Computed values

BaRuAs2 in R-3m by r2SCAN+SOC → computed bandgap 0.00 eV
Rh2PdZn3 in P4/mmm by optPBE-vdW → computed bandgap 0.00 eV
ZnHf4InC2 in P-6m2 by HISS → computed bandgap 0.00 eV
BaAgGa in P4/nmm by PBEsol → computed bandgap 0.00 eV
ordered Mg0.4Cd0.4Hg0.2Te in Imm2, +0.8% isotropic strain within the (100) plane by PBEsol → computed bandgap 0.90 eV
BeZnTe2 in I-42d by DSH → computed bandgap 2.99 eV
ordered Hf0.5Zr0.5As0.5P0.5 in P6_3mc by r2SCAN → computed bandgap 0.00 eV
Ta2ZnAl in Amm2 by HISS → computed bandgap 0.00 eV
MnFeZn2 in Fm-3m by r2SCAN → computed bandgap 0.00 eV
CaAlGaTe4 in Ama2 by r2SCAN → computed bandgap 1.12 eV
CdPbBr6 in R-3 by HSE06 → computed bandgap 1.16 eV
MoN in P63/mmc, -1.2% biaxial strain in the (11-20) plane by r2SCAN+SOC → computed bandgap 0.00 eV; vs measured: unstrained MoN (phase not stated): band gap = 0 eV (a metal, no gap)
Cs2As2TeSSe4 in P1 by HSE06 (remark: doubtful: it relaxed to a cell whose proportions differ from the given one's by over 8%) → computed bandgap 1.14 eV
CuC2N3 in Cmcm by r2SCAN+rVV10 → computed bandgap 2.28 eV
BaVAsO6 in P312 by B3PW91 → computed bandgap 3.21 eV
ordered Hg0.25Cd0.75Se0.5Te0.5 in Amm2, lattice fixed to that of PbCd3Se2Te2 by HSE06 → computed bandgap 0.76 eV